DFT results

compound, symmetry, system, method, result
Hf4NbC5 (110) surface, I4/mmm, slab thickness = 4.6 Å, PBEsol, ⟨d_NN⟩ 2.196 Å; film thickness measured between the outermost atomic centers 2.266 Å; shortest interatomic distance 2.097 Å
3R-TaS2, -, "sheet, 3 monolayers", PBE+D3(BJ), ⟨d_NN⟩ 2.470 Å; vertical distance between the top and bottom atoms 15.09 Å; mean interlayer d-spacing 5.972 Å
PtPdSi2 (010) surface, Pmc2_1, slab thickness = 6.0 Å, PBEsol, ⟨d_NN⟩ 2.372 Å; film thickness measured between the outermost atomic centers 4.697 Å; shortest interatomic distance 2.341 Å
Pd2Si (10-10) surface, P-62m, slab thickness = 11.1 Å, LDA, ⟨d_NN⟩ 2.388 Å; film thickness measured between the outermost atomic centers 9.527 Å; shortest interatomic distance 2.328 Å
ordered Mg0.8Cd0.2Ag (110) surface, P4/mmm, slab thickness = 7.1 Å, PBE, ⟨d_NN⟩ 2.850 Å; film thickness measured between the outermost atomic centers 5.349 Å; shortest interatomic distance 2.814 Å
rock-salt HfC (001) surface, Fm-3m, slab thickness = 11.6 Å, PBE, ⟨d_NN⟩ 2.280 Å; film thickness measured between the outermost atomic centers 9.316 Å; shortest interatomic distance 2.228 Å
α-LiAlO2 (11-20) surface, R-3m, slab thickness = 8.4 Å, PBEsol, ⟨d_NN⟩ 1.879 Å; film thickness measured between the outermost atomic centers 7.037 Å; shortest interatomic distance 1.767 Å
InGa2As3, Cmc21, "(110) surface, 8.0 Å film", PBEsol, ⟨d_NN⟩ 2.454 Å; film thickness measured between the outermost atomic centers 7.431 Å; shortest interatomic distance 2.390 Å
PbSn3O4, Amm2, "sheet, 1 layer", PBE+D3(BJ), ⟨d_NN⟩ 2.222 Å; vertical distance between the top and bottom atoms 2.435 Å; cell length a 4.082 Å; b-axis lattice constant 7.284 Å
FeCo5 (11-20) surface, P-6m2, slab thickness = 3.7 Å, PBEsol, ⟨d_NN⟩ 2.335 Å; film thickness measured between the outermost atomic centers 2.439 Å; shortest interatomic distance 2.285 Å
GaPO4 (100) surface, I-4, slab thickness = 7.4 Å, PBEsol, ⟨d_NN⟩ 1.590 Å; film thickness measured between the outermost atomic centers 6.733 Å; shortest interatomic distance 1.461 Å
2H-LaBr2, -, "sheet, 1 layer thick", PBE+D3(BJ), ⟨d_NN⟩ 3.044 Å; vertical distance between the top and bottom atoms 3.859 Å; cell length a 4.077 Å
HfTiNbN3 (010) surface, Imm2, slab thickness = 4.4 Å, PBEsol, ⟨d_NN⟩ 2.135 Å; film thickness measured between the outermost atomic centers 2.583 Å; shortest interatomic distance 2.102 Å
polar orthorhombic ZrO2 (100) surface, -, slab thickness = 7.9 Å, r2SCAN, ⟨d_NN⟩ 2.026 Å; film thickness measured between the outermost atomic centers 7.203 Å; shortest interatomic distance 2.020 Å
Ti2CN (10-10) surface, P-3m1, slab thickness = 7.8 Å, PBE, ⟨d_NN⟩ 2.084 Å; film thickness measured between the outermost atomic centers 6.359 Å; shortest interatomic distance 2.049 Å
sudburyite (PdSb), P63/mmc, "(10-10) surface, 3.6 Å film", PBE, ⟨d_NN⟩ 2.690 Å; film thickness measured between the outermost atomic centers 1.931 Å; shortest interatomic distance 2.690 Å
WMoSe3Te, Pmn21, "sheet, 1 layer", PBE+D3(BJ), ⟨d_NN⟩ 2.562 Å; vertical distance between the top and bottom atoms 3.570 Å; cell length a 3.333 Å; b-axis lattice constant 5.768 Å
ordered Mo0.75W0.25Si2 (010) surface, Immm, slab thickness = 3.9 Å, PBE, ⟨d_NN⟩ 2.504 Å; film thickness measured between the outermost atomic centers 2.475 Å; shortest interatomic distance 2.447 Å
RuFe2Ni, P4/mmm, "(110) surface, 4.2 Å film", PBE, ⟨d_NN⟩ 2.449 Å; film thickness measured between the outermost atomic centers 2.336 Å; shortest interatomic distance 2.436 Å
AlBN2, Pmc21, "(010) surface, 10.0 Å film", PBEsol, ⟨d_NN⟩ 1.657 Å; film thickness measured between the outermost atomic centers 8.169 Å; shortest interatomic distance 1.558 Å
Si2N2O (110) surface, Cmc2_1, slab thickness = 4.7 Å, PBEsol, ⟨d_NN⟩ 1.636 Å; film thickness measured between the outermost atomic centers 3.083 Å; shortest interatomic distance 1.606 Å
B1 LuS (001) surface, -, slab thickness = 10.6 Å, PBEsol, ⟨d_NN⟩ 2.622 Å; film thickness measured between the outermost atomic centers 8.401 Å; shortest interatomic distance 2.571 Å
RuGe, Pm-3m, "(110) surface, 12.7 Å film", r2SCAN, ⟨d_NN⟩ 2.554 Å; film thickness measured between the outermost atomic centers 10.83 Å; shortest interatomic distance 2.493 Å
Ag2CuSn (010) surface, P2_1/m, slab thickness = 4.5 Å, r2SCAN, ⟨d_NN⟩ 2.709 Å; film thickness measured between the outermost atomic centers 2.551 Å; shortest interatomic distance 2.616 Å
AgCuZn2 (110) surface, P4/mmm, slab thickness = 8.5 Å, PBE, ⟨d_NN⟩ 2.591 Å; film thickness measured between the outermost atomic centers 6.451 Å; shortest interatomic distance 2.511 Å
NiPd (11-20) surface, R-3m, slab thickness = 3.9 Å, LDA, ⟨d_NN⟩ 2.440 Å; film thickness measured between the outermost atomic centers 2.643 Å; shortest interatomic distance 2.251 Å
ordered Hf0.5Zr0.5Al3 (100) surface, I4mm, slab thickness = 8.0 Å, PBEsol, ⟨d_NN⟩ 2.810 Å; film thickness measured between the outermost atomic centers 6.230 Å; shortest interatomic distance 2.768 Å
C49 TiSi2, Cmcm, "(001) surface, 7.1 Å film", LDA, ⟨d_NN⟩ 2.437 Å; film thickness measured between the outermost atomic centers 5.498 Å; shortest interatomic distance 2.353 Å
AuAg (010) surface, Pmmn, slab thickness = 8.1 Å, PBEsol, ⟨d_NN⟩ 2.836 Å; film thickness measured between the outermost atomic centers 6.056 Å; shortest interatomic distance 2.831 Å
ordered Hg0.5Zn0.5Se (11-20) surface, R3m, slab thickness = 8.5 Å, PBE, ⟨d_NN⟩ 2.496 Å; film thickness measured between the outermost atomic centers 7.139 Å; shortest interatomic distance 2.430 Å
CuPt-ordered InGaSb2, R3m, "(11-20) surface, 8.9 Å film", PBEsol, ⟨d_NN⟩ 2.689 Å; film thickness measured between the outermost atomic centers 7.648 Å; shortest interatomic distance 2.638 Å
Ga2AlNP2, Cm, "(010) surface, 7.3 Å film", PBE, ⟨d_NN⟩ 2.048 Å; film thickness measured between the outermost atomic centers 6.221 Å; shortest interatomic distance 1.807 Å